Calculated properties

aqueous cleavage of the Si-Si bond of Si(OH)-Si at a corner of a ten-atom cage cut from silicon and capped with H, as on a (111) face (a cluster model of silicon) by water (helped by NH3), 3 additional explicit water molecules, 1 M etchant, direct pathway without adduct formation by LC-ωPBE-D3(BJ)/SMD//B3LYP-D4 (remark: this method missed its lab check) -> ΔG of the reactant complex vs. separated reactants (25 °C) 15.8 kJ mol⁻¹, ΔG‡ relative to separated reactants at 25 °C (TS1: Si–O forming, Si–Si breaking, H transfer) 65.3 kJ mol⁻¹, free energy at 25 °C of the bond-cleaved intermediate with a new group on the centre, relative to the isolated reactants 55.4 kJ mol⁻¹, Gibbs free energy of the second transition state (H transfer) relative to the separated reactants at 25 °C 68.0 kJ mol⁻¹, free energy of the product complex with respect to the isolated reactants at 25 °C -46.7 kJ mol⁻¹
hydrolysis of the Mo–O bond in the MoO3 cluster model MoO2(OH)-OMoO2OH by H2O in aqueous solution, etchant at 1 mol/L, no additional explicit waters, hydrolysis path by r²SCAN-D4/SMD//B3LYP-D4 (remark: this method missed its lab check; includes the metal's uptake of water; the metal may hold too few waters; forms with a further bridge, which can be much lower, were left out) -> ΔG of the reactant complex vs. separated reactants (25 °C) -1.2 kJ mol⁻¹, Gibbs energy of activation Δ‡G from separated reactants (molybdenum–oxygen bond cleavage, T = 25 °C) 30.2 kJ mol⁻¹, free energy of the product complex with respect to the isolated reactants at 25 °C 20.2 kJ mol⁻¹